r²SCAN gives Sc2Mg2PtAuZn2 (space group P-4m2) a second-order elastic constant C11 of 170 GPa, a second-order elastic constant C12 of 38.7 GPa, a second-order elastic constant C13 of 84.3 GPa, a second-order elastic constant C33 of 122 GPa, a second-order elastic constant C44 of 66.5 GPa and a second-order elastic constant C66 of 21.2 GPa. r²SCAN predicts that Hg2SnSiP4 (space group I-4) has a mn* parallel to the (001) plane of 0.080 mₑ and a conduction-band effective mass along c of 0.083 mₑ. r²SCAN predicts that KCuAlF6 (space group Pnma) has an energy separation to the next valence band of the same spin of 0.00 eV. r²SCAN predicts that SrCaNi4Si2 (space group P-6m2) has a nearest-neighbour Ni–Si distance of 2.33 angstrom, a nearest-neighbour Ca–Ni distance of 2.83 angstrom and a nearest-neighbour Sr–Ni distance of 3.00 angstrom.